Calculated properties

Crystal	Case	Method	Remark	log10 uptake rate ratio (bare Si to SiOCH) at 400 °C
bare Si(100), with buckled dimers (p(2×2)) versus methylated amorphous SiO2 (a model of SiOCH), with 2.8 Si-CH3 and 1.4 OH per nm²	initial uptake of Si2H6 with no inhibitor, precursor pressure at the surface 10 Pa	transition-state theory on HSE06-D3(BJ)//r2SCAN+rVV10 (no better than guessing on published processes)	r2SCAN+rVV10 missed its lab check on sticking probabilities; first steps on ideal surfaces, not a film's selectivity; one patch of a glass that a learned potential made; the slab may have a lower form; this approach missed its lab check on selectivity	11.5